CdZn₃As₂I₂ (space group C2), shells: As 4p I 5p by PBEsol-1/2 on As 4p and I 5p -> PBEsol-1/2 direct–fundamental gap difference with corrected As-4p and I-5p states 0.00 eV